We ran r2SCAN meta-GGA on LuTi$_2$Ir$_2$ (I4/mmm) and found that its density of states within about 0.4 eV of the Fermi level is 0.803 states/eV per atom. When Zr$_4$RuRh$_3$ (Amm2) is calculated with r2SCAN+D3(BJ), the density of states within about 0.4 eV of the Fermi level is 0.452 states/eV per atom. When B27 titanium monosilicide is calculated with optB86b-vdW, the density of states within about 0.4 eV of the Fermi level is 0.420 states/eV per atom. When Li$_2$LaYCu$_4$P$_4$ (P-3m1) (2 + 2 superlattice) is calculated with AM05, the density of states within about 0.4 eV of the Fermi level is 0.104 states/eV per atom. When AlB2-type NbB2 (P6/mmm) is calculated with DFT (PBEsol), the density of states within about 0.4 eV of the Fermi level is 0.335 states/eV per atom. We ran DFT (PBEsol) on Mg$_4$NiPdAl$_2$ (P-6m2) (3 + 3 superlattice) (remark: doubtful: the k-mesh, or the interpolation on it, may be too coarse) and found that its density of states within about 0.4 eV of the Fermi level is 0.335 states/eV per atom. When LiPdCu$_6$ (P4/mmm) (1 + 1 superlattice) is calculated with HSE03+SOC, the density of states within about 0.4 eV of the Fermi level is 0.208 states/eV per atom. We ran TASK on CrRh$_5$ (P4/mmm) and found that its density of states within about 0.4 eV of the Fermi level is 1.131 states/eV per atom. We ran OFR2 on Ta$_2$Pd$_5$Ir$_5$ (P2/c) (2 + 2 superlattice) and found that its density of states within about 0.4 eV of the Fermi level is 0.735 states/eV per atom. We ran rev-vdW-DF2 on HfTiBr$_3$Cl$_3$ (P31m) (3 + 3 superlattice) (remark: doubtful: differences from other cells or methods may come from unequal k-meshes, smearings or other settings) and found that its density of states within about 0.4 eV of the Fermi level is 0.557 states/eV per atom, its spin polarisation near the Fermi level is 37.41 % and its largest spin moment on one atom is 0.351 μB. When Y$_6$Ga$_2$CN (P4/mmm) (1 + 1 superlattice) is calculated with DFT-LDA, the density of states within about 0.4 eV of the Fermi level is 0.329 states/eV per atom. We ran r2SCAN meta-GGA on TaTi (P4/mmm) (3 + 3 superlattice) and found that its density of states within about 0.4 eV of the Fermi level is 1.612 states/eV per atom. We ran v2-sregTM on NbAu3Zn2 (P4/mmm) and found that its density of states within about 0.4 eV of the Fermi level is 0.435 states/eV per atom. When BaCa$_2$Zn$_2$Cd$_2$ (R-3m) is calculated with r2SCAN+SOC, the density of states within about 0.4 eV of the Fermi level is 0.730 states/eV per atom. When ScCoC$_2$ (Amm2) is calculated with rVV10, the density of states within about 0.4 eV of the Fermi level is 0.436 states/eV per atom. When LuTaN2 (P63/mmc) is calculated with DFT (PBEsol), the density of states within about 0.4 eV of the Fermi level is 0.035 states/eV per atom.